Crystal	Space group	Theory	Remark	Formation energy per atom [eV per atom]
Co5Pd3	R3m	OFR2	doubtful: it includes the strain energy of another functional's geometry	0.1